crystal; space group; method; result; experiment
orthorhombic V4Si9; C222; r²SCAN; "ρ_calc 4.51 g/cm3; E_hull (compound itself excluded from the hull) 82 meV atom⁻¹; E_coh 5.02 eV per atom; density of states at the Fermi level 0.53 per eV per atom"; -
In2Ta4O11; R-3c; r²SCAN; "ρ_calc 8.75 g/cm3; E_coh 6.68 eV per atom"; -
half-Heusler ZrNiGe; F-43m; rev-vdW-DF2; "ρ_calc 7.34 g/cm3; E_hull (compound itself excluded from the hull) -59 meV atom⁻¹"; -
monoclinic TiSn7O16; C2; r2SCAN+rVV10; "ρ_calc 6.78 g/cm3; E_hull (compound itself excluded from the hull) 20 meV atom⁻¹; E_coh 5.23 eV per atom"; -
cubic osmium dioxide; Pa-3; r²SCAN; "ρ_calc 12.71 g/cm3; E_hull (compound itself excluded from the hull) 76 meV atom⁻¹; E_coh 5.57 eV per atom; density of states at the Fermi level 0.43 per eV per atom"; OsO2 (P42/mnm): density = 11.37 g/cm³ (single crystal), cohesive energy = 5.47 eV per atom (heats of formation)
monoclinic ScGaO3; C2/m; r²SCAN; "ρ_calc 4.58 g/cm3; E_hull (compound itself excluded from the hull) 1 meV atom⁻¹; E_coh 6.02 eV per atom"; -
orthorhombic Nb5N8; Cmm2; r²SCAN; "ρ_calc 6.97 g/cm3; E_hull (compound itself excluded from the hull) 151 meV atom⁻¹; E_coh 6.37 eV per atom; density of states at the Fermi level 0.23 per eV per atom"; -
rhombohedral Cd2Al2C; R-3m; r²SCAN; "ρ_calc 6.17 g/cm3; E_hull (compound itself excluded from the hull) 108 meV atom⁻¹; E_coh 3.39 eV per atom; density of states at the Fermi level 0.31 per eV per atom"; -
CrW5O18; P21; r²SCAN; "ρ_calc 6.35 g/cm3; E_hull (compound itself excluded from the hull) 23 meV atom⁻¹; E_coh 6.12 eV per atom"; -
rhombohedral Ni3PtGa3Al; R3; r²SCAN; "ρ_calc 9.75 g/cm3; E_hull (compound itself excluded from the hull) 55 meV atom⁻¹; E_coh 4.49 eV per atom; density of states at the Fermi level 0.28 per eV per atom"; -
orthorhombic La3Cu4Si4; Immm; r²SCAN; "ρ_calc 6.10 g/cm3; E_hull (compound itself excluded from the hull) 50 meV atom⁻¹; E_coh 4.79 eV per atom; density of states at the Fermi level 0.39 per eV per atom"; -
triclinic Tl(IO3)(SeO4); P1; r2SCAN+rVV10; "ρ_calc 6.10 g/cm3; E_hull (compound itself excluded from the hull) -3 meV atom⁻¹; E_coh 3.25 eV per atom"; -